Calculated properties

formula & symmetry & system & theory & remark & result \\
\hline
NiIn$_2$ & Fm-3m, #225 & - & r2SCAN meta-GGA & - & lowest zone-center optical phonon frequency (negative if imaginary) 139.3 cm^-1 \\
TiGeO4 & I-4m2 & on the lattice of TiSnO4 & r2SCANh+SOC & - & calculated smallest valence-to-conduction band gap at the same k-point 3.503 eV \\
GeSiO$_3$ & R-3, #148 & - & PET-OMat-S (machine-learned potential) & - & lowest zone-center optical phonon frequency (negative if imaginary) 142.0 cm^-1 \\
MgPb$_2$Ge$_2$S$_5$ & R3m, #160 & - & r2SCAN meta-GGA & - & formation energy -0.62 eV per atom \\
PtAg$_3$ & C2/m, #12 & - & r2SCAN+SOC & - & calculated bandgap energy 0.00 eV \\
TaIr$_2$Cu & I4/mmm, #139 & (001) biaxial strain, ε = +1.6% & PET-MAD-S 1.6 (machine-learned potential) & - & volume per atom 14.8 Å³ per atom \\
Ti$_6$Al$_3$CN$_2$ & C2/m, #12 & keeping the Hf$_6$Al$_3$CN$_2$ lattice & r2SCAN+D3(BJ) & - & D(E) averaged from about 0.4 eV below to about 0.4 eV above E$_F$ 0.644 states/eV per atom \\
HgMg$_2$ZnSeTe$_3$ & Amm2, #38 & - & r2SCAN meta-GGA & - & orientationally averaged effective hole mass (harmonic average) 0.311 mₑ; maximum zone-centre vibrational frequency of the computational cell 282.2 cm^-1; alloy formation enthalpy from the Amm2 parent compounds HgZn$_3$SeTe$_3$ and HgMg$_3$SeTe$_3$ 26.85 meV/atom \\
Os$_2$B$_3$ & P6$_3$/mmc, #194 & - & PET-OMAD-S (machine-learned potential) & - & formation energy -0.26 eV per atom \\
Ge$_2$Si & P3m1, #156 & (0001) biaxial strain, ε = -0.75% & QSGW & - & calculated smallest valence-to-conduction band gap at the same k-point 1.767 eV \\
LaVO$_4$ & C2/c, #15 & keeping the LaNbO$_4$ lattice & HSE06 hybrid DFT & - & calculated smallest valence-to-conduction band gap at the same k-point 4.579 eV \\
As$_2$SSe$_2$ & R-3m, #166 & (0001) biaxial strain, ε = +3% & vdW-DF-cx & without LO-TO splitting & highest Γ-point phonon frequency 243 cm^-1 \\
WGaAl$_2$ & I4/mmm, #139 & - & r2SCAN+SOC & - & volume per atom 14.9 Å³ per atom \\
HfCuSn & P63mc & -1% uniaxial strain along [1-100] & r2SCAN meta-GGA & without LO-TO splitting & highest Γ-point phonon frequency 213 cm^-1 \\
PtMn & P4/mmm & +0.75% biaxial strain in the (110) plane & TM & - & magnetic moment 0.00 μB per atom \\
TiPtSi & F-43m, #216 & - & GAM & - & formation energy -0.56 eV per atom \\